First-principles data

Within r2SCAN, Mg3Rh4Al [R-3m] is found to have a nearest neighbours (Rh–Al) of 2.57 Å and a nearest neighbours (Mg–Rh) of 2.61 Å.
ScPt2Zn3 [P6/mmm] was studied in r2SCAN, where its reflectance (450 nm) equals 45 %, its reflectance (550 nm) equals 41 %, its reflectance (633 nm) equals 59 % and its reflectance (650 nm) equals 61 %.